First-principles data

Mg2Se3O8 [#15] / DFT (r2SCAN) / shear modulus of elasticity 28.5 GPa / elastic modulus (E) 69.8 GPa / Poisson coefficient 0.22 / calculated density 3.66 g cm⁻³ / bulk modulus 42.0 GPa / A^U 0.71
Zn2AuPt [#123] / DFT (r2SCAN) / electronic density of states at the Fermi level N(EF) 0.30 per eV per atom
CuPO4 [#15] / r²SCAN shifted to the HSE06 gap / nb(589 nm) 2.38 / principal refractive index at 589 nm (45° from a) 2.42 / refractive index at 37° from [001] at a wavelength of 589 nm 2.64
Ir3Ni [#139] / DFT (r2SCAN) / ε2^inter(3 eV) 18 / ε2^inter(5 eV) 7.1
Sr2CaSe3 [Immm] / r²SCAN+rVV10 / principal EFG component Vzz at the Sr site -0.54 ×10²¹ V/m² / asymmetry parameter of the electric field gradient at Sr 0.95 / Sr quadrupolar coupling magnitude 4.00 MHz / highest NQR transition frequency for Sr 0.615 MHz / principal EFG component Vzz at the Ca site 0.75 ×10²¹ V/m² / asymmetry parameter of the electric field gradient at Ca 0.51
CuAgZn5 [P4/mmm] / DFT (r2SCAN) / ε2^inter(3 eV) 11 / ε2^inter(5 eV) 3.2
CsLiHfSe3 [Cmcm] / r²SCAN+rVV10 / cell volume per atom 26.6 A^3/atom
Cr4AuS8 [#216] / DFT (r2SCAN) / ε2^inter(3 eV) 9.3 / ε2^inter(5 eV) 5.9
ZrAs8O18 [#15] / DFT (r2SCAN) / Zr 4d PDOS per atom integrated over occupied states 1.7 / occupied Zr 4d band centre relative to the VBM -3.99 eV / As 4s PDOS per atom integrated over occupied states 1.0 / occupied As 4s band centre relative to the VBM -7.48 eV / As 4p PDOS per atom integrated over occupied states 1.4 / occupied As 4p band centre relative to the VBM -4.54 eV
GaAsO4 [I41md] / hybrid DFT (HSE06) / calculated Eg 2.39 eV
Ho2OSeF2 [P63/m] / DFT (r2SCAN) / electron eff. mass (ab plane) 6.4 m0 / me*[001] 1.7 m0
Cs2Se3S2 [#12] / r²SCAN+rVV10 / electronic density of states at the Fermi level N(EF) 0.056 per eV per atom
InPd6Ba2As [#166] / DFT (r2SCAN) / ε2^inter(3 eV) 8.5 / ε2^inter(5 eV) 4.6
BaAs2Te4 [Fdd2] / r²SCAN+rVV10 / ΔHf -0.53 eV per atom
NH4V3O8 [#11] / r²SCAN+rVV10 / principal EFG component Vzz at the N site -0.77 ×10²¹ V/m² / asymmetry parameter of the electric field gradient at N 0.68 / N quadrupolar coupling magnitude 0.380 MHz / highest NQR transition frequency for N 0.350 MHz
ZnIr2RhMg2Y3 [#38], 193Ir nuclear gamma resonance (NGR) spectrum / DFT (r2SCAN) / iridium isomer shift referenced to metallic iridium 2.21 mm/s